DFT results

According to r²SCAN, IrNi3Si4 in Pm, monoclinic (+1.5% biaxial strain in the (010) plane, other dimensions held) has a density of states within about 0.2 eV of the Fermi energy of 0.259 states/eV per atom, a strain energy Es of 6.895 meV atom⁻¹ and an average of the two in-plane principal stresses (tension taken as positive) of 5.750 GPa.
According to GGA-PBEsol, a sheet of VMoO5 has a density of states within about 0.2 eV of the Fermi energy of 0.226 states/eV per atom and a spin polarization P close to the Fermi level of 25.05 %.
According to GGA-PBEsol, silver selenide in Cmce, orthorhombic has a density of states within about 0.2 eV of the Fermi energy of 0.087 states/eV per atom.
At the GGA-PBE level, TiCoIrAl in Pmmm, orthorhombic (-1% biaxial strain in the (010) plane) shows a density of states within about 0.2 eV of the Fermi energy of 0.602 states/eV per atom, an average vF of 3.396 10⁵ m/s and an average of the two in-plane principal stresses (tension taken as positive) of -3.523 GPa.
According to GGA-PBE, Nb2CN in P4/nmm, tetragonal (-2.4% uniaxial strain along [001]) has a density of states within about 0.2 eV of the Fermi energy of 0.424 states/eV per atom and a σ_uniaxial (tensile > 0) of -16.15 GPa.
According to DFT-LDA, VMoSeTe3 in P3m1, trigonal (remark: doubtful) has a density of states within about 0.2 eV of the Fermi energy of 0.441 states/eV per atom and a spin polarization P close to the Fermi level of -5.62 %.
According to DFT-LDA, ZnCuSi2 in Pmn21, orthorhombic has a density of states within about 0.2 eV of the Fermi energy of 0.373 states/eV per atom.
At the LAK level, TaWO4 in Cmmm, orthorhombic (at 5 GPa) shows a density of states within about 0.2 eV of the Fermi energy of 0.469 states/eV per atom.
At the r2SCAN+rVV10 level, Ta2MoRu3Si3 in Amm2, orthorhombic shows a density of states within about 0.2 eV of the Fermi energy of 0.593 states/eV per atom.
At the r2SCAN+rVV10 level, PbHgO2 in Pmma, orthorhombic shows a density of states within about 0.2 eV of the Fermi energy of 0.186 states/eV per atom.
At the GGA-PBE level, TaNiGe2Si2 in F222 shows a density of states within about 0.2 eV of the Fermi energy of 0.615 states/eV per atom.
At the SCAN level, TiRhAl2 in Pmc21, orthorhombic shows a density of states within about 0.2 eV of the Fermi energy of 0.800 states/eV per atom.